DFT results

r2SCAN+rVV10 predicts that RaErAuTe₃ (space group Cmcm, #63) has a formation energy per atom of -1.4 eV/atom.